At the LDA level, a ZrTiPd(001) slab [No. 129] (10.5 Å film) (remark: doubtful: it includes the strain energy of another functional's geometry) shows an E_surf of 2.52 J m-2.
At the PET-MAD-S 1.6 (machine-learned potential) level, an Au3Cu(110) slab [No. 47] (4.1 Å film) shows an E_surf of 1.20 J m-2.
According to PBEsol, an YPd2Si(100) slab [No. 62] (3.6 Å film) has an E_surf of 1.74 J m-2.
At the HSE06 level, an YNi2Cu4(101) slab [No. 139] (11.3 Å film) (remark: doubtful: it includes the strain energy of another functional's geometry) shows an E_surf of 1.61 J m-2.
At the HSE06 level, a Nb2TiC3(010) slab [No. 12] (4.7 Å film) (remark: doubtful: it includes the strain energy of another functional's geometry) shows an E_surf of 3.67 J m-2.
At the vdW-DF3-opt1 level, a MgScCu2Ga2(11-20) slab [No. 164] (6.4 Å film) (remark: doubtful: it includes the strain energy of another functional's geometry) shows an E_surf of 1.58 J m-2.
At the PBEsol level, a RhPtNiAl3(110) slab [No. 99] (4.1 Å film) shows an E_surf of 1.81 J m-2.
At the PBEsol level, the (110) surface of Co2PtNi2 [I4/mmm] (5.5 Å film) shows an E_surf of 2.57 J m-2.